DFT results

Crystal  Space group  Case  Method  Static dielectric constant used in AMSET  Effective polar optical phonon energy [meV]
CuBeGaSe3  Cm  -  phonons at Γ and the response to a field (r²SCAN)  10.0  37
Th3P4-type Th3Sb4  -  temperature: 600, bands: hse06, carriers: electrons, doping: 19  phonons at Γ and the response to a field (r²SCAN)  36.4  19
CdAs2Cl2  R-3m  temperature: 900, bands: hse06, carriers: electrons, doping: 19  phonons at Γ and the response to a field (r²SCAN+D4)  7.7  25
PbBi2Te4  R-3m  temperature: 600, bands: hse06, carriers: holes, doping: 19  phonons at Γ and the response to a field (r²SCAN+rVV10)  87.9  15